| crystal | symmetry | case | theory | bulk elastic modulus [GPa] |
|---|---|---|---|---|
| Th2PaAuAs2 | P-3m1 | no spin | r2SCAN+rVV10 | 107 |
| Ca2C | P42/mnm | - | r2SCAN meta-GGA | 50 |